At the HSE level, barium zincate [Cmcm, no. 63] shows a calculated VBM–CBM gap of 3.87 eV.